Calculated properties

The (100) surface of monoclinic PdNb (space group C2/m) (18.1 Å thick film) was studied in PBEsol, where its surface energy σ equals 2.0 J m⁻².
orthorhombic CuCaP2 (space group Cmcm) was studied in HSE06, where its density of electronic states g(E) within roughly 0.2 eV on either side of the Fermi level equals 0.198 states/eV per atom.